Computed values

Compound; Symmetry; Theory; Result
TlIn3S5; C2/m; DFT-r2SCAN; "hole mass parallel to the c-axis 1.0 m₀; hole effective mass along [010] 1.1 m₀; m_h* normal to the bc plane 5.6 m₀"
TiTaMoCo; F-43m; DFT-r2SCAN; DOS at the Fermi level 0.36 per eV per atom